Task: estimate the r2SCAN result for RbAgH$_{3}$ (I4/mmm, tetragonal).
Answer: lowest optical phonon at the zone centre (negative if imaginary) 53.09 cm⁻¹

Q: What does r2SCAN+SOC give for RbCO3 (R-3c) (remark: doubtful: the average over energy may be far from the value at the Fermi level itself, and can even change the other way)?
A: The density of states within about 0.2 eV of the Fermi level is 1.104 states/eV per atom.

Task: estimate the r2SCAN result for SrMgF4 (I41/a) (remark: doubtful: the cell is unstable against strain in DFT).
Answer: elastic constant C11 103.5 GPa, elastic constant C12 62.42 GPa, elastic constant C13 40.74 GPa, elastic constant C33 94.95 GPa and elastic constant C44 21.76 GPa

Q: What does PBEsol give for Mn6N (P-31m)?
A: The lowest optical phonon at the zone centre (negative if imaginary) is 189.2 cm⁻¹.

Task: estimate the HSE06 result for SrHSCl (P6$_{3}$mc, hexagonal).
Answer: computed smallest direct gap 5.176 eV

Task: estimate the HSE06 result for CaIn$_{2}$O$_{4}$ (Cmcm, orthorhombic) (biaxial ε$_{∥}$ = +1.5%, (100) plane).
Answer: lowest optical phonon at the zone centre (negative if imaginary) 51.90 cm⁻¹

Task: estimate the MS-B86bl result for Cs6OPo2 (P-3m1).
Answer: computed smallest direct gap 1.775 eV

Q: What does r2SCAN give for K2InBiCl6 (R3) (+2.25% shear strain between [11-20] and [0001])?
A: The static dielectric constant is 18.3.

Task: estimate the PBEsol result for perovskite LaLuO$_{3}$.
Answer: volume 14.4 Å³ per atom

Task: estimate the PET-MAD-S 1.6 (machine-learned potential) result for BaHfN2 (P4/nmm) (remark: without LO-TO splitting).
Answer: highest zone-center phonon frequency 703 cm⁻¹

Q: What does PBEsol give for Sr$_{2}$LuAgF$_{8}$ (I4/mmm, tetragonal) (remark: without LO-TO splitting)?
A: The highest zone-center phonon frequency is 421 cm⁻¹.

Q: What does SCAN+rVV10 give for Mo$_{4}$Ru$_{3}$Al (P4/mmm, tetragonal)?
A: The volume is 14.5 Å³ per atom.